First-principles data

ordered W₀.₅Mo₀.₅Se₂ [Pmmn], -1.5% uniaxial strain parallel to [001] | PBE+D3(BJ) | lowest zone-center optical phonon frequency (negative if imaginary) 27.96 cm-1
HgS [P63mc], +1.5% biaxial strain in the (0001) plane | Stillinger-Weber (force field) | lowest zone-center optical phonon frequency (negative if imaginary) 38.09 cm-1
Cr₂Tl [I4/mmm], +1.5% (001) biaxial strain | DFT-PBEsol | lowest zone-center optical phonon frequency (negative if imaginary) 130.0 cm-1
rock-salt ScS [Fm-3m], +0.75% biaxial strain in the (110) plane | BLYP | lowest zone-center optical phonon frequency (negative if imaginary) 255.3 cm-1
HoAgSe₂ [I4₁/amd] | MACE-MPA-0 (machine-learned potential) | lowest zone-center optical phonon frequency (negative if imaginary) -25.64 cm-1
WTiO₄ [Cmmm] | PET-OMat-S (machine-learned potential) (remark: doubtful: it relaxed to a cell whose proportions differ from the given one's by over 8%) | lowest zone-center optical phonon frequency (negative if imaginary) -248.8 cm-1
TiSnS4 [I-4] | PET-OMAD-S (machine-learned potential) | lowest zone-center optical phonon frequency (negative if imaginary) 74.69 cm-1
AgAu3O2 [R-3m] | DFT-PBEsol | lowest zone-center optical phonon frequency (negative if imaginary) 60.40 cm-1
cubic WO₃, +3% (001) biaxial strain, out-of-plane dimension fixed | DFT-PBEsol | lowest zone-center optical phonon frequency (negative if imaginary) -390.8 cm-1
NbSe2, sheet, +0.5% biaxial strain in its plane | PET-MAD-S 1.6 (machine-learned potential) | lowest zone-center optical phonon frequency (negative if imaginary) 110.9 cm-1
RbMg2AsSe [I-4m2], -1% biaxial strain in the (001) plane | PBEsol+D3 | lowest zone-center optical phonon frequency (negative if imaginary) 49.15 cm-1
L10 NiFe, -1% (001) biaxial strain | DFT-PBEsol | lowest zone-center optical phonon frequency (negative if imaginary) 211.7 cm-1
MgSiAs₂ [Pna2₁] | DFT-PBEsol | lowest zone-center optical phonon frequency (negative if imaginary) 56.15 cm-1 | average ε_∞ 10.18 | static refractive index n(0) averaged over directions 3.190
TiPtSi [Pnma], -4.5% (001) biaxial strain, out-of-plane dimension fixed | PET-MAD-S 1.6 (machine-learned potential) | lowest zone-center optical phonon frequency (negative if imaginary) 90.05 cm-1
WSSe, sheet, +3% biaxial strain in its plane | GFN1-xTB (tight binding) | lowest zone-center optical phonon frequency (negative if imaginary) 204.8 cm-1
Cd₂PbSnS₄ [Cmmm] | PET-OMAD-S (machine-learned potential) | lowest zone-center optical phonon frequency (negative if imaginary) 29.54 cm-1
ordered Mg₀.₂Zn₀.₈O [R3m] | MACE-MPA-0+D3(BJ) (machine-learned potential) | lowest zone-center optical phonon frequency (negative if imaginary) 57.44 cm-1
fluorite-type ScH₂ [Fm-3m], +3% (001) biaxial strain, out-of-plane dimension fixed | DFT-r2SCAN | lowest zone-center optical phonon frequency (negative if imaginary) 911.7 cm-1
Pb₃HgS₄ [R-3m] | PET-OMat-S (machine-learned potential) | lowest zone-center optical phonon frequency (negative if imaginary) 15.70 cm-1
TiO₂-II [Pbcn], +1.6% uniaxial strain parallel to [001] | DFT (LDA) | lowest zone-center optical phonon frequency (negative if imaginary) 152.1 cm-1
epsilon-FeSi, -3% uniaxial strain parallel to [001] | SevenNet-0 (machine-learned potential) | lowest zone-center optical phonon frequency (negative if imaginary) 112.3 cm-1
Cd₆Mg₂S₃Se₅ [R3m] | PET-OMAD-S (machine-learned potential) | lowest zone-center optical phonon frequency (negative if imaginary) 29.67 cm-1
LiAsO₂ [R-3m] | DFT-PBE | lowest zone-center optical phonon frequency (negative if imaginary) -228.9 cm-1 | average ε_∞ 6.479
Ti₃B₂Si [P6₃/mmc] | PET-MAD-S 1.6 (machine-learned potential) | lowest zone-center optical phonon frequency (negative if imaginary) 96.92 cm-1